[optB88-vdW] 1T-hafnium(IV) telluride in P-3m1: bulk elastic modulus = 28 GPa
[MACE-MPA-0 (machine-learned potential)] chromium iron sulfide (CrFe2S4) in Cm: bulk elastic modulus = 66 GPa